DFT results

GGA-PBE run on MoSTe, Se(S) defect in a sheet, substituted fraction x = 1/12 (remark: doubtful) finished: electron affinity = 3.40 eV
GGA-PBE run on Al2NP in R3m, (11-20) surface, 3.4 Å film finished: electron affinity = 3.22 eV
GGA-PBE run on Si2CGe in P3m1, No. 156, (11-20) face, 6.8 Å slab finished: electron affinity = 4.33 eV
GGA-PBEsol run on Sc2AlN3 in P-3m1, No. 164, (10-10) face, 10.8 Å slab finished: electron affinity = 3.05 eV